| formula | space group | method | remark | Mg3ZnTe4–Mg3ZnSe4 mixing energy (Cmmm endmembers as reference) [meV/atom] |
|---|---|---|---|---|
| Mg3Se3TeZn | Imma, No. 74 | r²SCAN | doubtful: the cell and its end members may not have kept one structure | 29.80 |